α-arsenic triselenide, arsenic-site sodium, Wyckoff position 4e, coordinated by 3 Se at 2.42 Å on average | r2SCAN+rVV10 | nearest-neighbor Na-Se distance (charge state +2) 2.86 angstrom | Δr(Na) from the lattice site, q = +2 1.49 angstrom | nearest-neighbor Na-Se distance (charge state +1) 2.92 angstrom | Δr(Na) from the lattice site, q = +1 1.32 angstrom | nearest-neighbor Na-Se distance (charge state 0) 2.99 angstrom | Δr(Na) from the lattice site, q = 0 1.21 angstrom